| Compound | System | Theory | Remark | Result |
|---|---|---|---|---|
| gaseous SiH2F⁻ | singlet, anion of: fluorosilyl radical | ωB97X-D3(BJ) | - | Hirshfeld charge of the silicon atom -0.32 e; Hirshfeld charge on each H atom -0.18 e; Hirshfeld charge of the fluorine atom -0.33 e |
| gaseous SiEtCl3⁺ | doublet, cation of: trichloro(ethyl)silane | ωB97X-D3(BJ) | - | Hirshfeld charge of the silicon atom 0.45 e; q_Hirshfeld(Et) 0.40 e; Hirshfeld charge on each Cl atom 0.05 e; Si Hirshfeld spin population 0.17; ethyl ligand spin population from Hirshfeld analysis 0.64; unpaired spin population on each chlorine from Hirshfeld analysis 0.07 |
| gaseous SiCl2(OEt) | name: dichloro(ethoxo)silicon | ωB97X-D3(BJ) | - | Hirshfeld charge of the silicon atom 0.34 e; least positive chlorine partial atomic charge (Hirshfeld) -0.12 e; highest net charge on an individual chlorine atom from Hirshfeld population analysis -0.11 e; stockholder (Hirshfeld) charge on the EtO ligand -0.11 e; Si Hirshfeld spin population 0.66; unpaired spin population on each chlorine from Hirshfeld analysis 0.11 |
| gaseous SiF3Br⁺ | doublet, cation of: bromotrifluorosilane | ωB97X-D3(BJ) | - | Hirshfeld charge of the silicon atom 0.75 e; Hirshfeld charge on each F atom -0.11 e; Hirshfeld charge of the bromine atom 0.57 e; Si Hirshfeld spin population 0.03; unpaired spin population on each fluorine from Hirshfeld analysis 0.00; Br Hirshfeld spin population 0.96 |
| gaseous SiH2(thf)⁻ | doublet, in loosely held pieces, anion of: dihydrido(tetrahydrofuran)silicon | ωB97X-D3(BJ) | - | Hirshfeld charge of the silicon atom -0.54 e; Si Hirshfeld spin population 0.87 |
| gaseous SiHClBrI⁻ | doublet, anion of: bromochloroiodosilane | ωB97X-D3(BJ) | - | Hirshfeld charge of the silicon atom 0.09 e; Hirshfeld charge of the hydrogen atom -0.10 e; Hirshfeld charge of the chlorine atom -0.24 e; Hirshfeld charge of the bromine atom -0.34 e; Hirshfeld charge of the iodine atom -0.40 e; Si Hirshfeld spin population 0.48 |
| gaseous Si(OMe)3(OCH2CF3)⁺ | doublet, cation of: trimethoxy(2,2,2-trifluoroethoxy)silane | ωB97X-D3(BJ) | - | Hirshfeld charge of the silicon atom 0.60 e; minimum Hirshfeld charge of any OMe ligand -0.01 e; most positive Hirshfeld (stockholder) charge on a coordinated methoxy group 0.41 e; Hirshfeld charge on the 2,2,2-trifluoroethoxo ligand 0.00 e; Si Hirshfeld spin population 0.01; lowest sum of Hirshfeld atomic spin populations over one methoxido ligand 0.03 |
| gaseous SiClBrI2⁺ | doublet, rearranged, cation of: bromochlorodiiodosilane | ωB97X-D3(BJ) | - | Hirshfeld charge of the silicon atom 0.29 e; Hirshfeld charge of the chlorine atom 0.02 e; Hirshfeld charge of the bromine atom 0.08 e; Hirshfeld charge on each I atom 0.31 e; Si Hirshfeld spin population 0.01; Cl Hirshfeld spin population 0.00 |
| gaseous SiH(NMe2)2⁺ | singlet, cation of: bis(dimethylamido)hydridosilicon | ωB97X-D3(BJ) | - | Hirshfeld charge of the silicon atom 0.63 e; Hirshfeld charge on the terminal H atom bonded to the central Si 0.00 e; q_Hirshfeld per NMe2 ligand 0.18 e |
| gaseous Si(nPr)Cl⁻ | doublet, anion of: chloro(propyl)silicon | ωB97X-D3(BJ) | - | Hirshfeld charge of the silicon atom -0.30 e; Hirshfeld charge on the propyl ligand -0.34 e; Hirshfeld charge of the chlorine atom -0.35 e; Si Hirshfeld spin population 0.80; Hirshfeld spin population on the propyl ligand 0.12; Cl Hirshfeld spin population 0.07 |
| gaseous SiH2(CF3)⁻ | singlet, anion of: dihydrido(trifluoromethyl)silicon | ωB97X-D3(BJ) | - | Hirshfeld charge of the silicon atom -0.30 e; Hirshfeld charge on each H atom -0.14 e; sum of Hirshfeld atomic charges over the CF3 group -0.41 e |
| gaseous SiF(SH)⁺ | doublet, cation of: fluoro(sulfanyl)silicon | ωB97X-D3(BJ) | - | Hirshfeld charge of the silicon atom 0.78 e; Hirshfeld charge of the fluorine atom -0.09 e; q_Hirshfeld(SH) 0.31 e; Si Hirshfeld spin population 0.69; F Hirshfeld spin population 0.07; Hirshfeld spin population on the sulfanyl ligand 0.24 |
| gaseous SiMe2(NC4H8)⁻ | singlet, anion of: dimethyl(pyrrolidino)silicon | ωB97X-D3(BJ) | - | Hirshfeld charge of the silicon atom -0.10 e; least positive Hirshfeld group charge among the methyl ligands -0.27 e; Hirshfeld charge per methyl ligand (most positive value) -0.26 e; Hirshfeld charge on the pyrrolidino ligand -0.36 e |
| gaseous SiCl4⁺ | doublet, cation of: silicon tetrachloride | ωB97X-D3(BJ) | - | Hirshfeld charge of the silicon atom 0.43 e; least positive chlorine partial atomic charge (Hirshfeld) 0.06 e; highest net charge on an individual chlorine atom from Hirshfeld population analysis 0.22 e; Si Hirshfeld spin population 0.01; lowest spin population on an individual chlorine atom from Hirshfeld analysis 0.00; maximum Hirshfeld atomic spin population for Cl 0.50 |
| gaseous SiHClBrI⁺ | doublet, cation of: bromochloroiodosilane | ωB97X-D3(BJ) | - | Hirshfeld charge of the silicon atom 0.39 e; Hirshfeld charge of the hydrogen atom 0.00 e; Hirshfeld charge of the chlorine atom 0.03 e; Hirshfeld charge of the bromine atom 0.16 e; Hirshfeld charge of the iodine atom 0.42 e; Si Hirshfeld spin population 0.01 |
| gaseous SiF2(NEt2) | name: (diethylamido)difluorosilicon | ωB97X-D3(BJ) | - | Hirshfeld charge of the silicon atom 0.41 e; Hirshfeld charge on each F atom -0.20 e; diethylamido (NEt2) Hirshfeld group charge -0.01 e; Si Hirshfeld spin population 0.70; unpaired spin population on each fluorine from Hirshfeld analysis 0.06; Hirshfeld ρ_spin(NEt2) 0.16 |
| gaseous SiF3(OAc)⁻ | doublet, anion of: (acetato)trifluorosilane | ωB97X-D3(BJ) | - | Hirshfeld charge of the silicon atom 0.48 e; least positive fluorine partial atomic charge (Hirshfeld) -0.29 e; highest net charge on an individual fluorine atom from Hirshfeld population analysis -0.26 e; Hirshfeld charge on the acetato ligand -0.68 e; Si Hirshfeld spin population 0.04; lowest spin population on an individual fluorine atom from Hirshfeld analysis 0.00 |
| gaseous Si(OH)2(OMe)2 | name: dihydroxydimethoxysilane | ωB97X-D3(BJ) | - | Hirshfeld charge of the silicon atom 0.56 e; partial charge per OH ligand by Hirshfeld partitioning -0.14 e; Hirshfeld partial charge of each methoxide ligand -0.14 e |
| gaseous Si(CH2Ph)F3⁺ | doublet, cation of: (benzyl)trifluorosilane | ωB97X-D3(BJ) | - | Hirshfeld charge of the silicon atom 0.65 e; Hirshfeld charge on the benzyl ligand 0.83 e; Hirshfeld charge on each F atom -0.15 e; Si Hirshfeld spin population 0.05; Hirshfeld spin population on the benzyl ligand 0.94; unpaired spin population on each fluorine from Hirshfeld analysis 0.01 |
| gaseous SiBrI⁺ | doublet, cation of: bromoiodosilylene | ωB97X-D3(BJ) | - | Hirshfeld charge of the silicon atom 0.51 e; Hirshfeld charge of the bromine atom 0.18 e; Hirshfeld charge of the iodine atom 0.31 e; Si Hirshfeld spin population 0.59; Br Hirshfeld spin population 0.17; I Hirshfeld spin population 0.25 |
| gaseous SiH(OMe)2 | name: hydridodimethoxosilicon | ωB97X-D3(BJ) | - | Hirshfeld charge of the silicon atom 0.36 e; Hirshfeld charge on the terminal H atom bonded to the central Si -0.07 e; minimum Hirshfeld charge of any OMe ligand -0.15 e; most positive Hirshfeld (stockholder) charge on a coordinated methoxy group -0.14 e; Si Hirshfeld spin population 0.70; spin population (Hirshfeld) of the terminal hydrogen attached to the central silicon 0.09 |
| gaseous SiMe(NC4H8)⁻ | doublet, anion of: methyl(pyrrolidino)silicon | ωB97X-D3(BJ) | more diffuse functions might bind the anion more; the ion is at best metastable | Hirshfeld charge of the silicon atom -0.34 e; Hirshfeld charge of the methyl ligand -0.28 e; Hirshfeld charge on the pyrrolidino ligand -0.38 e; Si Hirshfeld spin population 0.76; Hirshfeld spin population on the methyl ligand 0.09; Hirshfeld spin population on the pyrrolidino ligand 0.15 |
| gaseous SiMe(vinyl)⁺ | doublet, cation of: methyl(vinyl)silicon | ωB97X-D3(BJ) | - | Hirshfeld charge of the silicon atom 0.68 e; Hirshfeld charge of the methyl ligand 0.13 e; Hirshfeld charge on the vinyl group 0.19 e; Si Hirshfeld spin population 0.74; Hirshfeld spin population on the methyl ligand 0.14; net spin population on the vinyl moiety from Hirshfeld partitioning 0.12 |
| gaseous SiHCl⁺ | doublet, cation of: chlorosilylene | ωB97X-D3(BJ) | - | Hirshfeld charge of the silicon atom 0.79 e; Hirshfeld charge of the hydrogen atom 0.06 e; Hirshfeld charge of the chlorine atom 0.16 e; Si Hirshfeld spin population 0.72; H Hirshfeld spin population 0.15; Cl Hirshfeld spin population 0.13 |